Task: estimate the ωB97M-V/C-PCM//B3LYP-D4 result for the B-O bond-breaking reaction of water with the borosilicate glass model B(OH)$_{2}$-OSi(OH)$_{3}$ in aqueous solution (aided by NH$_{3}$) (3 added explicit waters, c(etchant) = 1 mol/L, along the associative path) (remark: this method missed its lab check; the change with temperature is unreliable).
Answer: base-10 logarithm of the per-bond Eyring rate in s⁻¹ at 80 °C and an etchant concentration of 1 mol L⁻¹ 4.2

Task: estimate the r²SCAN-D4//PBE0-D3(BJ) result for the gas-phase reaction BMe2(OiPr) → BMe(OiPr) + Me (remark: not checked against measurements).
Answer: bond dissociation enthalpy, ΔH_298 394.3 kJ mol⁻¹

Task: estimate the r²SCAN with HSE06 band edges + a polaron self-interaction correction result for Cd$_{\mathrm{Hf}}$ in HfO$_{2}$ in Pca2$_{1}$ (remark: a charge may not be stable; such peaks were too low in GaN).
Answer: PL band maximum ħω_max for radiative capture of a CBM electron in charge state -1 3.87 eV

Task: estimate the RPBE//rev-vdW-DF2 result for the reaction Ir(EtCp)(cod)* → Ir(cyclo[C(CHCH3)CHCHCHCH])(cod)* + H* on Si-terminated IrSi(011) (axes b < a < c) (cod: 1,5-cyclooctadiene) (remark: the barrier may be too low, as DFT didn't follow the whole path; the barrier may be far too high, as the path may not begin at the reactant's lowest pose).
Answer: transition-state energy referenced to the vapor-phase reactant 1.02 eV

Task: estimate the r²SCAN with HSE06 band edges result for P$_{\mathrm{O}}$ in ZrHfO$_{4}$ in P2$_{1}$ (ordered alloy, lattice site 2a, coordination shell Zr ×2, Hf ×1, O ×1 at avg. 2.21 Å) (remark: a further charge may be stable; this method missed its lab check).
Answer: max. stable charge state q 5 e and lower end of the stable charge-state range -1 e

Q: What does HSE06 on r²SCAN geometries give for a Ga atom (neighbours O at 1.84, 1.85, 1.89 and 1.95 Å; nearest metal Zn at 3.09 Å; 2.03 Å from the defect) at an O vacancy (charge +1; the missing O was bonded to 3 Ga; nearest metals Ga at 1.8 Å, Ga at 2.0 Å, Ga at 2.2 Å, Ga at 3.1 Å and Zn at 3.1 Å) in amorphous multicomponent oxide with In, Ga and Zn cations in a mole ratio of 1:4:1 (remark: a learned potential made the glass; it may ionize in a larger cell; this form is never the stable one in HSE06)?
A: The atomic s spin population ρ$_{s}$ in the PAW sphere is 0.008 electrons, the l = 1 projected spin population in the atom's PAW augmentation sphere is 0.005 electrons and the spin-up minus spin-down d occupation in the atom's PAW sphere is 0.003 electrons.

Task: estimate the r²SCAN with HSE06 band edges result for Pt on Ta's site in B-Ta2O5 in C2/c (remark: spin-orbit coupling matters here, and is left out; less sure for a partly filled d or f shell; the host's gap is unsure).
Answer: (0/1-) acceptor level above the valence band 1.52 eV and (0/1-) acceptor level below the conduction band 3.22 eV

Q: What does transition-state theory on rev-vdW-DF2//r²SCAN+rVV10 give for MoCl5 adsorbed on a full inhibitor layer of butylamine (bound by BuNH2 → C4H10N* + ½ H2; 5.9 per nm²) on clean (110) surface of molybdenum (1.54 nm² surface unit cell, gas-phase pressure of 10 Pa) (remark: not checked against measurements; each molecule is taken to wait as the bound ion; it binds more strongly between the inhibitors; the adsorbed precursor is ionized, so this holds only at about one per cell; with estimated vibrations)?
A: The log10 of the fractional coverage of physisorbed or chemisorbed intact molecules in equilibrium with the gas at 400 °C, not counting reactions is -3.9.

Q: What does DFT-r2SCAN give for an O atom (bonded to 4 In at 2.14 to 2.38 Å) in amorphous In-Ga-Zn oxide (In:Ga:Zn = 2:2:1) (defect-free, quenched sample 4) (remark: such values missed their lab check; a learned potential made the glass)?
A: The ¹⁷O quadrupole coupling constant (C_Q) is 1.60 MHz and the electric field gradient asymmetry parameter is 0.27.

Task: estimate the rev-vdW-DF2 result for the reaction Ir(C2H4)2(acac)* → Ir(C2H4)(acac)* + C2H4* on Ir(211) precovered with 4.4 Al per nm² (1.82 nm² cell, acac: acetylacetonate) (remark: this method missed its lab check on clean surfaces' barriers; DFT didn't follow the whole path).
Answer: transition-state energy referenced to the vapor-phase reactant -2.95 eV

Task: estimate the rev-vdW-DF2//r²SCAN+rVV10 result for the reaction Hf(NMe2)* + F* + HNMe2(g) → Hf(NMe2)2* + HF(g) at a top Hf atom (originally bonded to 6 F) on HfF$_{4}$ (amorphous) (A = 1.39 nm² per surface cell) (remark: not checked against measurements; one site of one small amorphous model).
Answer: ligand uptake energy (negative = exothermic) 1.15 eV

Q: What does transition-state theory with Eckart tunneling on PW6B95-D3(BJ)//ωB97X-D3(BJ) give for the exchange reaction PtF6(g) + AlCl3(g) → PtClF5(g) + AlCl2F(g) (remark: not checked against measurements; in ωB97M-V at 300 °C it's limited by collisions, so only an upper bound; overstated, as the saddle lies below the reactants; the pair may be trapped as a complex; strong spin-orbit coupling is left out)?
A: The log10 of the bimolecular rate constant in cm³/(molecule·s) at 100 °C (high-pressure limit) is -9.6, the log10 of the bimolecular rate constant in cm³/(molecule·s) at 200 °C (high-pressure limit) is -9.6, the log10 of the bimolecular rate constant in cm³/(molecule·s) at 300 °C (high-pressure limit) is -9.5 and the log10 of the bimolecular rate constant in cm³/(molecule·s) at 400 °C (high-pressure limit) is -9.5.

Q: What does PBE0-D4//rev-vdW-DF2 give for solid W(C6H6)(CO)3 (molecular crystal, space group P21/m, 2 formula units per primitive cell) (remark: the same calculation in rev-vdW-DF2 missed its lab check on differences between like compounds; melting and decomposition are ignored; this method overstates metal-organics' vapor pressures, on average over tenfold; a very soft mode may overstate the entropy and pressure)?
A: The log10(p$_{vap}$/Pa) at 25 °C is -2.8, the log10(p$_{vap}$/Pa) at 100 °C is 0.8, the log10(p$_{vap}$/Pa) at 150 °C is 2.5, the log10(p$_{vap}$/Pa) at 200 °C is 3.8 and the temperature giving 1 Torr saturation vapor pressure over the solid is 411 K.

Q: What does PBE0-D3(BJ) give for gaseous W(CO)5(py) (py: pyridine)?
A: The shortest W-C bond length (center to ligand) is 1.978 Å, the longest tungsten-carbon distance from centre to ligand is 2.036 Å, the central-atom-to-ligand W-N distance is 2.276 Å, the IAO atomic charge at the W center is 0.24 e and the Q$_{Bader}$ of the central W is 1.56 e.

Task: estimate the r²SCAN with semicore states result for a Ga atom (bonded to 5 O at 1.80 to 2.22 Å) in amorphous Ga2O3 (defect-free, quenched sample 4) (remark: such values missed their lab check; a learned potential made the glass).
Answer: ⁷¹Ga quadrupole coupling C_Q (eQV_zz/h) -31.7 MHz

Q: What does DFT-r2SCAN give for an In atom (bonded to 5 O; 3.00 Å from the defect) at interstitial H (charge -1; as H on metal; nearest metals Zn at 1.8 Å, In at 1.8 Å, Zn at 3.0 Å, Ga at 3.0 Å and In at 3.0 Å) in amorphous multicomponent oxide with In, Ga and Zn cations in a mole ratio of 2:1:2 (remark: not checked against measurements; a learned potential made the glass; usually not the lowest form at this charge; includes a lasting rearrangement of the glass; without the cell's charged background, about 0.2 eV higher per unit of positive charge; with the core hole its sign may differ)?
A: The initial-state In 1s binding energy relative to the average for indium in the defect-free film is -0.12 eV and the defect-induced initial-state shift in the In 1s binding energy of the same atom is 0.03 eV.

Q: What does RPBE//rev-vdW-DF2 give for Ti(CH3CH(CH3)OH)(CH3CH(CH3)O)2N adsorbed on N/Ti-terminated TiN(100) (remark: the same calculation in rev-vdW-DF2 missed its lab check)?
A: The formation energy w.r.t. Ti(s) + CH$_{4}$(g) + H$_{2}$O(g) + NH$_{3}$(g) + H$_{2}$(g) is 5.63 eV.

Task: estimate the DFT-PBEsol result for La-doped polar orthorhombic Hf$_{0.5}$Zr$_{0.5}$O$_{2}$ (Pca2₁) with La on 6.25% of cation sites and charge-compensating vacancies on 1.56% of O sites ((001) film, +1% biaxial strain, Hf$_{15}$Zr$_{15}$La$_{2}$O$_{63}$ SQS cell, single domain, axis 1 = long axis, axis 3 ∥ P (fluorite reference)) (remark: not checked against measurements).
Answer: piezoelectric tensor component e$_{33}$ -1.73 C m⁻², piezoelectric tensor component e$_{31}$ -2.05 C m⁻², piezoelectric tensor component e$_{32}$ -1.73 C m⁻², piezoelectric tensor component e$_{15}$ -0.45 C m⁻² and piezoelectric tensor component e$_{24}$ 0.57 C m⁻²

Task: estimate the HSE06+D3(BJ)//r²SCAN+rVV10 result for a Ta monomer on bare AlN(10$\bar{1}$0) (remark: the same calculation in r2SCAN+rVV10 missed its lab check on metal adatoms).
Answer: adatom binding energy relative to the free atom (negative = bound) -4.633 eV

Q: What does PBE0-D3(BJ) on r²SCAN+rVV10 geometries give for one HCl molecule in amorphous SiO2 of low density (at one cell's bottleneck, in a ring of 9 Si and 9 O atoms, centred 2.72 Å from the nearest atom of the undisturbed glass, closest contact H to O 2.71 Å) (remark: not checked against measurements; the glass is a bond-switching model; the top is approximate, as no saddle converged)?
A: The bottleneck energy of the easiest permeation path through the glass, relative to the permeant in vacuum is -0.09 eV and the migration energy E$_{m}$ (deepest site to the peak of the lowest-barrier path across the glass) is 0.30 eV.

Task: estimate the HSE06 ΔSCF result for a Si atom (bonded to 3 Si at 2.35 to 2.41 Å; 2.1 Å from the defect's centre; 3.0 Å into the Si from the interface) at a Si vacancy (charge -1; spin moment 1 μB; 4.8 Å into the Si from the interface) in a stack of SiO$_{2}$/Si(110) (remark: atoms' shifts narrowly missed their lab check; one small model of the interface; the mean of any spin-split line; includes a move of the unpaired electrons, which photoemission may not show; the frozen core made Si's shifts 12% too large in test molecules).
Answer: Si 2p core-level shift relative to the mean binding energy inside defect-free Si -1.03 eV

Q: What does r²SCAN on HSE06 geometries give for V$_{\mathrm{Si}}$-H$_{\mathrm{i}}$ in zinc-blende SiC (3C polytype, charge -1, spin 1, about C3v symmetry, nucleus: C with 3 Si at 1.83 Å, with the most spin, mean of 3 alike) (remark: in a test radical the isotropic part was over 25% off the all-electron value)?
A: The carbon-13 contact hyperfine coupling is 76.7 MHz and the dipolar ¹³C hyperfine coupling constant T (A∥ = a$_{iso}$ + 2T) is 23.8 MHz.

Task: estimate the ωB97X-D3(BJ) result for gaseous GeMe3(OPh) (name: trimethyl(phenoxy)germane).
Answer: zero-point energy 5.618 eV

Q: What does LAK ΔSCF on r²SCAN geometries give for a Ga atom (neighbours O at 1.86, 1.91, 2.02 and 2.05 Å; H at 1.72 Å; nearest metal Zn at 2.63 Å; 1.72 Å from the defect) at an O vacancy holding one H (charge +1; as H on metal; the missing O was bonded to 1 Ga and 3 Zn; nearest metals Ga at 1.9 Å, Zn at 2.1 Å, Zn at 2.7 Å, Zn at 3.3 Å and Zn at 3.4 Å) in low-density a-InGaZnO$_{4}$ model with ρ = 5.53 g·cm⁻³ (remark: not checked against measurements; a learned potential made the glass; without the cell's charged background, about 0.2 eV higher per unit of positive charge)?
A: The Ga 2p binding energy relative to the average for gallium in the defect-free film is 0.30 eV.

Task: estimate the r²SCAN+SOC + Boltzmann transport with a constant mean free path result for Ir$_{3}$Nb in Pm$\bar{3}$m (r2SCAN-optimized geometry) (remark: the same calculation in r2SCAN missed its lab check).
Answer: 1/(e·abs(mean R$_{H}$)) at 295 K 9.09 ×10²² cm⁻³ and 295 K Hall mobility per nm of MFP 0.515 cm²/(V s)

Task: estimate the ωB97M-V//ωB97X-D3(BJ) result for the gas-phase dissociative ionization e⁻ + Ru(cod) → Ru⁺ + cod + 2 e⁻ (cod: 1,5-cyclooctadiene) (remark: not checked against measurements; far from the other functionals; an atom's spin-orbit lowering may be too small).
Answer: reaction threshold energy from thermochemistry at 0 K 9.77 eV

Task: estimate the PBE0-D3(BJ)//ωB97X-D3(BJ) result for ion-pair production in the gas phase (e + SnCl$_{2}$Br → SnCl$_{2}$⁺ + Br⁻ + e) (remark: not checked against measurements).
Answer: reaction threshold energy from thermochemistry at 0 K 8.03 eV

Q: What does ωB97M(2)//PBE0-D3(BJ) give for the gas-phase reaction V(NHtBu)4 → V(NH2)(NHtBu)3 + Me2C=CH2 (remark: not checked against measurements)?
A: The reaction enthalpy ΔH$_{r}$ at T = 298 K is 82.1 kJ mol⁻¹.

Q: What does PW6B95-D3(BJ)//ωB97X-D3(BJ) give for the bimolecular gas-phase O-transfer step from OsO$_{4}$ + CO to OsO$_{3}$ + CO$_{2}$ (remark: the same calculation in ωB97M-V missed its lab check on activation energies; spin-contaminated)?
A: The ΔH‡(298 K) relative to separated reactants on the singlet surface is 149.2 kJ mol⁻¹.

Q: What does DFT (LDA) give for a parallel bilayer of CdI2-type ZnCl2 on H-MoTe2 sliding from AbA BcA to AbA CaB stacking (site order bottom to top, uppercase = anion, coherently strained layers) (remark: not checked against measurements)?
A: The peak interlayer shear stress (out of AbA BcA stacking) is 355 MPa.

Task: estimate the r²SCAN+rVV10 result for the reaction HfCpCl3 → HfCl3* + C5H5* (HfCpCl3 = trichloro(cyclopentadienyl)hafnium) at a full inhibitor layer of acetylacetone (enol) (bound by Hacac → C5H7O2* + ½ H2; 2.7 per nm²) on clean (111) surface of copper (slab cell with a surface area of 1.48 nm²) (remark: not checked against measurements; from a constrained structure, not a true saddle; the inhibitors move aside, over an unknown barrier).
Answer: TS energy relative to separated reactants -0.08 eV, barrier height measured from the adsorbed state 0.85 eV and change in transition-state energy on inhibition, inhibited minus uninhibited, most favourable site on each surface 0.07 eV

Task: estimate the ωB97M-V//ωB97X-D3(BJ) result for gaseous SnCl(OH)3 (name: chlorotrihydroxotin) (remark: not checked against measurements).
Answer: vertical ionization energy 11.86 eV, adiabatic IP 10.75 eV, vertical first electron affinity 0.37 eV, AEA 1.61 eV and anion vertical detachment energy 3.34 eV